Simulation summary

Co1 Mn1 O1 S1 (Cm, #8) | PBE | largest local spin magnetic moment μ_spin 4.065 Bohr magnetons
Sn2SeO3 (R-3m) | r²SCAN | bulk elastic modulus 84 GPa
Sn2Si4As3P3, sheet | LDA | calculated band-gap energy 1.5 eV
Ag1 Co1 Ge2 (Pmn2_1, #31) | PW91 (remark: doubtful: it includes the strain energy of another functional's geometry) | ΔH_f 0.2 eV/atom